GGA-PBEsol run on SrLaAg2Si2 in P-3m1 finished: c33 = 71.40 GPa, c44 = 36.18 GPa, ν_H = 0.294, longitudinal wave speed c_L in a polycrystal = 4.327 km s⁻¹, aggregate shear-wave velocity V_S = 2.335 km s⁻¹, elastic-constant Debye temperature T_D = 270.9 K
GGA-PBEsol run on Cd₂Zn₅STe₆ in #160 finished: c33 = 92.98 GPa, c44 = 17.11 GPa, ν_H = 0.321, longitudinal wave speed c_L in a polycrystal = 3.642 km s⁻¹, aggregate shear-wave velocity V_S = 1.870 km s⁻¹, elastic-constant Debye temperature T_D = 204.6 K